| Crystal | System | Theory | Remark | Result |
|---|---|---|---|---|
| vacuum-separated Hf0.5Zr0.5O2 (011) slab containing 8 cation planes and constructed from the non-centrosymmetric orthorhombic structure (space group Pca2_1) | polar axis c, Hf and Zr in alternate planes, at -1.5% biaxial strain, bare, faces named by its polarization as cut | r2SCAN+rVV10 | this method missed its lab check; the film left that phase as it relaxed, and what it became depends on the search | relaxation of the metal-layer spacing d_7,8 compared with the bulk crystal (first layer on the positive side of the polarization) -34.5 % |
| bare surface of noncrystalline InGaZnO4 | etch step COF2(g) → COF (on 1 Ga and 1 O) + F (on 2 Zn) (COF2 breaking its C-F bond), simulation cell of 1.16 nm² | HSE06-D3(BJ)//r2SCAN+rVV10 | not checked against measurements; a higher saddle may lie on the way; one patch of a glass that a learned potential made; the path starts from an adduct; the saddle covers only a later part of the step | activation energy from the adsorbed state 0.31 eV; transition-state energy minus the sum of the isolated reactant energies -0.96 eV; largest energy rise from any state to a later one on the reaction profile (overall barrier) 0.31 eV |
| monoclinic Ga2O3 | C_O, at the O site with 3 Ga neighbors (average distance 1.87 Å), spin moment 0 μB in the +2 charge state and 1 μB in the +1 charge state, with the +2 charge state in a metastable structure | DD-r2SCAN + one-dimensional multiphonon theory with HSE06 coupling | one charge is never the lowest (negative U); a lower electronic state was found; the host also self-traps holes; the repulsion is overstated; such values missed their lab check badly, and real capture can be far faster | direct multiphonon-emission cross section for valence-band hole capture at 300 K, q = +1 7.8e-21 cm² |
| amorphous In-Ga-Zn oxide (In:Ga:Zn = 1:3:6) | O atom (bonded to 1 In and 3 Zn; 2.99 Å from the defect) at an O vacancy holding one H (charge -1; as H on metal; the missing O was bonded to 1 Ga and 3 Zn; nearest metals Zn at 1.4 Å, Zn at 1.4 Å, Zn at 1.6 Å, Zn at 3.4 Å and Zn at 3.4 Å) | LAK on r2SCAN geometries | such values missed their lab check; a learned potential made the glass; metals trap two of the electrons, and in HSE06 such forms are almost never as stable as charge +1; the sign means little, as η is near 1 | ¹⁷O quadrupole coupling constant (C_Q) -1.78 MHz |
| amorphous HfO2 sandwiched between TaN(001) electrodes with 4.8 additional O atoms/nm² | N atom (bonded to 6 Ta at 2.17 to 2.30 Å; 3.1 Å from the defect's centre; 2.2 Å into the electrode from the electrode's outer plane) at an N vacancy (4.4 Å into the electrode from the electrode's outer plane) in a stack | PBEsol ΔSCF on r2SCAN geometries | atoms' shifts narrowly missed their lab check; one small model of the interface; the stack has a lower, rebuilt form | nitrogen 1s photoelectron binding energy E_b below the Fermi level, calibrated to one experimental reference line 398.36 eV; N 1s core-level shift (CLS) referenced to the mean binding energy within the electrode in the absence of the defect 0.06 eV; initial-state part of ΔE_B(N 1s) w.r.t. the mean E_B of interior electrode sites with the defect absent 0.04 eV; contribution of final-state effects to the nitrogen 1s XPS shift from the mean peak position inside the electrode of the defect-free system 0.02 eV |
| gas-phase dissociative electron attachment e⁻ + HfCp2Br2 → HfCpBr2⁻ + Cp | - | r2SCAN-D4//ωB97X-D3(BJ) | not checked against measurements; a ground state's spin is unsure | thermochemical onset at 0 K 2.96 eV |
| the gas-phase reaction RuCl3 + SiH4 → RuHCl2 + SiH3Cl | - | PBE0-D3(BJ) | not checked against measurements | heat of reaction at 298 K (ΔH, negative if exothermic) -62.5 kJ mol⁻¹; reaction entropy ΔS_r (298 K, 1 bar) 12 J/(mol K) |
| gas-phase reaction MoF4Cl → MoF3Cl + F | - | a collision-limit estimate on r2SCAN-D4//PBE0-D3(BJ) | not checked against measurements | log10 of an upper bound on the high-pressure rate constant in s⁻¹ at 200 °C -27.4; log10 of an upper bound on the high-pressure rate constant in s⁻¹ at 300 °C -19.6; log10 of an upper bound on the high-pressure rate constant in s⁻¹ at 400 °C -14.1 |